Computed values

According to r2SCAN+rVV10, a surface Ir atom (bonded to 9 Ir, and to Cl of the adsorbate; 1.2 Å below the adsorbate-free surface's top heavy atom; one of 2 alike) beside reacted PCl3 (split into Cl2P (on Ir and O) and Cl (on Ir)) on Ir(111) with a quarter monolayer of O adsorbed at fcc hollows in a (2×2) pattern (coverage 0.98 per nm²) (remark: other products may be lower) has a minimum Ir–Ir bond length of 2.68 Å, a largest bond length d(Ir–Ir) of 2.78 Å and a surface–adsorbate Ir–Cl bond length of 2.45 Å. At the rev-vdW-DF2 level, TaH2Cp adsorbed on Si-terminated TaSi2(10-12) (remark: the surface itself rearranges) shows a closest Ta(ads)–Si(surf) contact of 2.52 Å, a shortest Ta(adsorbate)–Ta(surface) bond length of 2.93 Å, a closest H(ads)–Ta(surf) contact of 1.88 Å, a largest Ta-C bond length inside the adsorbate of 2.41 Å, a longest C–C bond in the adsorbed species of 1.43 Å and a largest Ta-H bond length inside the adsorbate of 2.04 Å. According to HISS, Cl on O's site in amorphous In-Ga oxide (In:Ga = 1:2) (at an O site originally bonded to Ga at 1.86 Å, Ga at 1.87 Å, Ga at 2.06 Å) (remark: a learned potential made the glass; not checked against measurements; one site in one model; includes a lasting rearrangement of the glass) has a transition level (−1/+1) below Ec of -0.62 eV. At the PBEsol on r2SCAN+rVV10 geometries level, perovskite-type CaHfO₃ ((111) film at -2% biaxial strain, space group P21/c, pseudocubic axes a ≤ b ≤ c) (remark: not checked against measurements) shows an average BEC of O along a of -2.64 e, a site-averaged b-axis Born effective charge of oxygen of -2.69 e and a mean Z*cc(O) of -2.69 e. At the PBEsol on rescaled r2SCAN geometries (VASP) level, Ge substituting for Si at an intrinsic stacking fault (ISF) on (111) in Si in Fd-3m (charge 0) (remark: not checked against measurements) shows a ΔE_seg (site adjacent to the fault plane, nearest position, negative = segregation favored) of -0.007 eV and an E_seg at the most stable site near the fault, negative for binding of -0.011 eV. According to HSE06 on r2SCAN geometries, a Zn atom (neighbours O at 1.97, 1.98, 2.16 and 2.33 Å; H at 1.68 Å; nearest metal Zn at 2.85 Å; 1.68 Å from the defect) at interstitial H (charge -1; as H on metal; nearest metals Zn at 1.7 Å, Zn at 1.9 Å, Zn at 2.1 Å, Ga at 2.7 Å and Zn at 2.7 Å) in low-density amorphous InGaZnO₄ (5.53 g/cm³) (remark: such values missed their lab check; a learned potential made the glass; usually not the lowest form at this charge) has a ⁶⁷Zn quadrupole coupling C_Q (eQV_zz/h) of 15.4 MHz and a quadrupolar asymmetry parameter ηQ of 0.68. According to harmonic transition-state theory on rev-vdW-DF2, the reaction Ni(EtCp)* → Ni(cyclo[C(CHCH3)CHCHCHCH])* + H* on Al/Ni-terminated NiAl(110) (remark: this method missed its lab check on barriers) has a log10 of the forward rate constant in s⁻¹ at 200 °C of 3.7, a log10 of the forward rate constant in s⁻¹ at 300 °C of 5.3, a log10 of the forward rate constant in s⁻¹ at 400 °C of 6.5 and a log10 of the site-normalized backward rate constant in s⁻¹ at unit coverages, 300 °C of 10.0. At the HSE06 level, interstitial Fe in α-quartz SiO2 in P3221 (charge +2, spin 2, about C1 symmetry, nucleus: Si with 4 O at 1.58 to 1.67 Å, 2.85 Å from the atom with the most spin, mean of 2 alike) (remark: the isotropic part lacks core polarization) shows an isotropic HFCC of ²⁹Si of -0.57 MHz and a b(²⁹Si) (A∥ = a + 2b) of -0.66 MHz. At the r2SCAN+rVV10 level, a top La atom (originally bonded to 6 O) carrying 2 HCOO (the surface has 2 H on its O atoms) on bare h-La₂O₃(0001) slab (1.20 nm² cell) shows a Bader net atomic charge (NAC) of La of 2.14 e, a total Bader charge of the ligands of -1.64 e, a displacement of the La atom toward the vacuum of 0.09 Å, a d_min(La–surface) of 2.28 Å and a remaining surface coordination of the La atom, ligands excluded of 6. According to HSE06, an O₂Ge-back-bonded Ge dangling bond near the GeO₂/Ge(001) interface of model 2 (1.1 Å into the amorphous GeO2 from interface 1, total charge 0, reaction: Ge• + HF → Ge-F + H) (remark: one path at one site in one model; an end point may not be fully relaxed; the path dips below its start; not checked against measurements) has a formation energy of the initial state from the neutral dangling bond and gas-phase HF of -0.04 eV. According to RPBE on rescaled r2SCAN geometries, a freestanding 0.85 nm thick membrane with (100) surface orientation, made of NTi in Fm-3m (4 atomic layers, 300 K, current along [011]) (remark: not checked against measurements) has a ballistic electrical conductance per unit transverse length of 13.9 G₀/nm, a ballistic conductance per unit cross-sectional area of 1.26 ×10¹⁵ S/m², a ratio of ballistic conductance per cross-sectional area to that of the bulk of 1.02 and a fraction of bulk conductivity at the same constant scattering time of 0.864. At the LAK ΔSCF on r2SCAN geometries level, a Ga atom (with a share of the trapped electrons; neighbours O at 1.85, 1.90 and 1.90 Å; nearest metal Ga at 2.58 Å; 1.67 Å from the defect) at an O vacancy (charge 0; the missing O was bonded to 3 Ga; nearest metals Ga at 1.5 Å, Ga at 1.7 Å, Ga at 2.2 Å, Ga at 3.3 Å and Ga at 3.5 Å) in Ga₂O₃ in the amorphous phase (remark: not checked against measurements; a learned potential made the glass) shows a Ga 2p chemical shift in binding energy, referenced to the average of all Ga sites in the defect-free film of -0.23 eV. According to PBEsol on HSE06 geometries, a vacancy–F defect pair (V_Si–F_O) in sinoite (N₂OSi₂) (charge -1, spin 1, about C1 symmetry) has a net spin magnetization summed over all F sites of 0.00 electrons, a net spin magnetization summed over all N sites of 1.88 electrons, a net spin magnetization summed over all O sites of 0.04 electrons and a net spin magnetization summed over all Si sites of 0.08 electrons. At the PW6B95-D3(BJ)//ωB97X-D3(BJ) level, the gas-phase reaction Hf(CH3O)3Cp + HOSiH2OSiH2OH → Hf(OSiH2OSiH2OH)(CH3O)2Cp + CH3OH (path: direct proton transfer from the second OH; second reactant: a molecular model of a pair of neighbouring silanols; surface modeled: silica) (remark: not checked against measurements; the saddle lies below the separated products) shows a 298 K activation enthalpy for the singlet channel measured from the separated-reactant asymptote of -59.2 kJ/mol. At the a mean-field microkinetic model on rev-vdW-DF2 (worse than guessing on published processes) level, the CpMo(CO)2(allyl)/NH₃ thermal ALD process for Mo on Mo(110) (doses: 10 Pa for 2 s then 100 Pa for 10 s, with 5 s purges) (remark: this model missed its lab check; the precursor already loosens a ligand as it lands; the model has no sink for the precursor's carbon, so any that stays limits growth; no growth of Mo, with solid C favoured; that may be false, as this functional puts deposition too far uphill; not yet steady) shows a net growth per cycle (GPC) of Mo at 400 °C of 0.0059 atoms/nm². According to PBE0-D3(BJ), the gas-phase reaction Al(CH3CH(CH2)CH3)2F → AlH(CH3CH(CH2)CH3)F + CH3C(CH2)CH3 has a size of the transition state's single imaginary frequency of 628 cm-1, a carbon-hydrogen distance in the activated complex (bond being broken) of 1.738 Å, an aluminum-carbon distance in the activated complex (bond being broken) of 2.081 Å and an Al–H distance in the transition state, forming bond of 1.665 Å.